Simulation summary

parallel bilayer of BN in Ab Ab stacking, under a vertical pressure of 1 GPa, sites lettered from the bottom, anions in capitals by rev-vdW-DF2 (remark: not checked against measurements; sensitive to the choice of valence shells) -> energy (enthalpy) relative to Ab Bc stacking 35.19 meV per unit cell, interlayer spacing between the facing atomic planes 3.459 Å